DFT results

crystal; symmetry; system; functional; result
barium strontium titanium nitride (BaSrTi2N4); P4mm; temperature: 300; Boltzmann equation in PET-OMAD (on a structure that the potential relaxed and DFT didn't); "mean lattice thermal conductivity at 300 K by the Boltzmann equation in a learned potential 5.10 W/(m K); lattice thermal conductivity in its best direction at 300 K by the Boltzmann equation in a learned potential 6.00 W/(m K); lattice thermal conductivity in its worst direction at 300 K by the Boltzmann equation in a learned potential 3.30 W/(m K); ratio of the best direction's lattice thermal conductivity to the worst's at 300 K by the Boltzmann equation in a learned potential 1.82; mean lattice thermal conductivity with one isotope of each element at 300 K by the Boltzmann equation in a learned potential 5.10 W/(m K); mean width of the phonons, as a share of their frequency, at 300 K by the Boltzmann equation in a learned potential 2.1 %"
Br1 Cl1 Zn1; Pna2_1; temperature: 300; Boltzmann equation in PET-OMAD, on a structure that the potential relaxed and DFT didn't; "mean lattice thermal conductivity at 300 K by the Boltzmann equation in a learned potential 0.64 W/(m K); lattice thermal conductivity in its best direction at 300 K by the Boltzmann equation in a learned potential 0.73 W/(m K); lattice thermal conductivity in its worst direction at 300 K by the Boltzmann equation in a learned potential 0.48 W/(m K); ratio of the best direction's lattice thermal conductivity to the worst's at 300 K by the Boltzmann equation in a learned potential 1.50; mean lattice thermal conductivity with one isotope of each element at 300 K by the Boltzmann equation in a learned potential 0.64 W/(m K); mean width of the phonons, as a share of their frequency, at 300 K by the Boltzmann equation in a learned potential 5.0 %"
rubidium beryllium borate fluoride (RbBe2(BO3)F2); R-3c; temperature: 300; Boltzmann equation in PET-MAD, on a structure that the potential relaxed and DFT didn't; "mean lattice thermal conductivity at 300 K by the Boltzmann equation in a learned potential 3.64 W/(m K); mean lattice thermal conductivity with one isotope of each element at 300 K by the Boltzmann equation in a learned potential 3.68 W/(m K); mean width of the phonons, as a share of their frequency, at 300 K by the Boltzmann equation in a learned potential 4.0 %; share of the lattice thermal conductivity that is tunnelling between modes at 300 K by the Boltzmann equation in a learned potential 12 %; share of the heat-carrying phonons' scattering that is by four-phonon collisions at 300 K by the Boltzmann equation in a learned potential 13 %; free path beyond which half of the heat is carried at 300 K by the Boltzmann equation in a learned potential 4.7 nm"
titanium tin oxide (TiSnO4); Pnc2; temperature: 300; Boltzmann equation in PET-MAD, on a structure that the potential relaxed and DFT didn't; "mean lattice thermal conductivity at 300 K by the Boltzmann equation in a learned potential 11.86 W/(m K); lattice thermal conductivity in its best direction at 300 K by the Boltzmann equation in a learned potential 14.10 W/(m K); lattice thermal conductivity in its worst direction at 300 K by the Boltzmann equation in a learned potential 9.71 W/(m K); ratio of the best direction's lattice thermal conductivity to the worst's at 300 K by the Boltzmann equation in a learned potential 1.45; mean lattice thermal conductivity with one isotope of each element at 300 K by the Boltzmann equation in a learned potential 12.07 W/(m K); mean width of the phonons, as a share of their frequency, at 300 K by the Boltzmann equation in a learned potential 1.2 %"